Formula; System; Theory; Remark; Segregation energy at the most stable site, relative to a substitutional site in bulk Ru (negative = favorable segregation) [eV]
In at the Σ7 (0001) twist boundary in hexagonal close-packed Ru; area per solute atom of 1.33 nm²; DFT (r2SCAN); this method missed its lab check; -0.84